- Na2LiAgCl4 in No. 74: r2SCAN mean atoms-in-molecules (AIM) basin volume for Na 9.0 Å3, mean atoms-in-molecules (AIM) basin volume for Li 4.0 Å3, mean atoms-in-molecules (AIM) basin volume for Ag 19.2 Å3, mean atoms-in-molecules (AIM) basin volume for Cl 31.2 Å3
- TiPd5Au4 in No. 12: r2SCAN mean atoms-in-molecules (AIM) basin volume for Ti 9.6 Å3, mean atoms-in-molecules (AIM) basin volume for Pd 15.6 Å3, mean atoms-in-molecules (AIM) basin volume for Au 17.7 Å3
- CaMg4Sn2 in No. 136: r2SCAN mean atoms-in-molecules (AIM) basin volume for Ca 16.9 Å3, mean atoms-in-molecules (AIM) basin volume for Mg 11.3 Å3, mean atoms-in-molecules (AIM) basin volume for Sn 57.4 Å3
- La4Ti5Si4O22 in C2/m: r2SCAN+U mean atoms-in-molecules (AIM) basin volume for La 17.9 Å3, mean atoms-in-molecules (AIM) basin volume for Ti 7.8 Å3, mean atoms-in-molecules (AIM) basin volume for Si 2.7 Å3, mean atoms-in-molecules (AIM) basin volume for O 13.9 Å3
- CaYBiSe4 in P2/m: r2SCAN+rVV10 mean atoms-in-molecules (AIM) basin volume for Ca 14.1 Å3, mean atoms-in-molecules (AIM) basin volume for Y 15.3 Å3, mean atoms-in-molecules (AIM) basin volume for Bi 22.9 Å3, mean atoms-in-molecules (AIM) basin volume for Se 36.5 Å3
- Rb5TlF6 in No. 12: r2SCAN mean atoms-in-molecules (AIM) basin volume for Rb 26.0 Å3, mean atoms-in-molecules (AIM) basin volume for Tl 30.4 Å3, mean atoms-in-molecules (AIM) basin volume for F 17.6 Å3
- CsLiBeBr4 in P21/m: r2SCAN+rVV10 mean atoms-in-molecules (AIM) basin volume for Cs 37.7 Å3, mean atoms-in-molecules (AIM) basin volume for Li 4.0 Å3, mean atoms-in-molecules (AIM) basin volume for Be 2.1 Å3, mean atoms-in-molecules (AIM) basin volume for Br 38.9 Å3
- CuAs7PS7Cl in No. 14: r2SCAN+rVV10 mean atoms-in-molecules (AIM) basin volume for Cu 14.0 Å3, mean atoms-in-molecules (AIM) basin volume for As 24.6 Å3, mean atoms-in-molecules (AIM) basin volume for P 14.8 Å3, mean atoms-in-molecules (AIM) basin volume for S 28.3 Å3, mean atoms-in-molecules (AIM) basin volume for Cl 26.7 Å3
- GdHfF7 in No. 4: r2SCAN mean atoms-in-molecules (AIM) basin volume for Gd 13.8 Å3, mean atoms-in-molecules (AIM) basin volume for Hf 9.8 Å3, mean atoms-in-molecules (AIM) basin volume for F 15.8 Å3
- YMgCrS4 in No. 74: r2SCAN mean atoms-in-molecules (AIM) basin volume for Y 13.9 Å3, mean atoms-in-molecules (AIM) basin volume for Mg 6.7 Å3, mean atoms-in-molecules (AIM) basin volume for Cr 10.3 Å3, mean atoms-in-molecules (AIM) basin volume for S 30.3 Å3
- Sr2RhAuAl4 in No. 38: r2SCAN mean atoms-in-molecules (AIM) basin volume for Sr 20.6 Å3, mean atoms-in-molecules (AIM) basin volume for Rh 36.8 Å3, mean atoms-in-molecules (AIM) basin volume for Au 37.5 Å3, mean atoms-in-molecules (AIM) basin volume for Al 16.5 Å3
- TiPd12In3 in No. 123: r2SCAN mean atoms-in-molecules (AIM) basin volume for Ti 9.6 Å3, mean atoms-in-molecules (AIM) basin volume for Pd 16.4 Å3, mean atoms-in-molecules (AIM) basin volume for In 14.6 Å3
- Y3MgAl8 in No. 156: r2SCAN mean atoms-in-molecules (AIM) basin volume for Y 17.1 Å3, mean atoms-in-molecules (AIM) basin volume for Mg 7.3 Å3, mean atoms-in-molecules (AIM) basin volume for Al 22.3 Å3
- Ca2CoFeO6 in No. 2: r2SCAN+U mean atoms-in-molecules (AIM) basin volume for Ca 11.3 Å3, mean atoms-in-molecules (AIM) basin volume for Co 7.0 Å3, mean atoms-in-molecules (AIM) basin volume for Fe 6.4 Å3, mean atoms-in-molecules (AIM) basin volume for O 11.8 Å3
- CrN2Se2 in No. 12: r2SCAN+rVV10 mean atoms-in-molecules (AIM) basin volume for Cr 9.9 Å3, mean atoms-in-molecules (AIM) basin volume for N 17.4 Å3, mean atoms-in-molecules (AIM) basin volume for Se 28.0 Å3
- La4AlSn8 in No. 25: r2SCAN mean atoms-in-molecules (AIM) basin volume for La 24.7 Å3, mean atoms-in-molecules (AIM) basin volume for Al 13.5 Å3, mean atoms-in-molecules (AIM) basin volume for Sn 33.1 Å3
- HfZrNi in No. 8: r2SCAN mean atoms-in-molecules (AIM) basin volume for Hf 18.8 Å3, mean atoms-in-molecules (AIM) basin volume for Zr 17.6 Å3, mean atoms-in-molecules (AIM) basin volume for Ni 19.0 Å3
- ordered In0.5Al0.5I2 in No. 11: r2SCAN+rVV10 mean atoms-in-molecules (AIM) basin volume for In 32.9 Å3, mean atoms-in-molecules (AIM) basin volume for Al 6.7 Å3, mean atoms-in-molecules (AIM) basin volume for I 50.8 Å3
- SrZn6Ga4 in No. 187: r2SCAN mean atoms-in-molecules (AIM) basin volume for Sr 19.1 Å3, mean atoms-in-molecules (AIM) basin volume for Zn 16.4 Å3, mean atoms-in-molecules (AIM) basin volume for Ga 19.1 Å3
- Cs4U3Si4O17 in No. 8: r2SCAN+U mean atoms-in-molecules (AIM) basin volume for Cs 36.1 Å3, mean atoms-in-molecules (AIM) basin volume for U 16.3 Å3, mean atoms-in-molecules (AIM) basin volume for Si 2.8 Å3, mean atoms-in-molecules (AIM) basin volume for O 17.2 Å3
- Sr2UO4 in No. 55: r2SCAN+U mean atoms-in-molecules (AIM) basin volume for Sr 17.1 Å3, mean atoms-in-molecules (AIM) basin volume for U 17.6 Å3, mean atoms-in-molecules (AIM) basin volume for O 15.9 Å3
- CaMgGa2 in No. 123: r2SCAN mean atoms-in-molecules (AIM) basin volume for Ca 14.8 Å3, mean atoms-in-molecules (AIM) basin volume for Mg 6.6 Å3, mean atoms-in-molecules (AIM) basin volume for Ga 31.4 Å3
- C13H10BrNO2 in P-1: r2SCAN+rVV10 mean atoms-in-molecules (AIM) basin volume for C 10.0 Å3, mean atoms-in-molecules (AIM) basin volume for H 5.5 Å3, mean atoms-in-molecules (AIM) basin volume for O 17.3 Å3, mean atoms-in-molecules (AIM) basin volume for N 14.2 Å3, mean atoms-in-molecules (AIM) basin volume for Br 35.2 Å3
- Ti4ON in No. 109: r2SCAN mean atoms-in-molecules (AIM) basin volume for Ti 13.0 Å3, mean atoms-in-molecules (AIM) basin volume for O 9.7 Å3, mean atoms-in-molecules (AIM) basin volume for N 11.6 Å3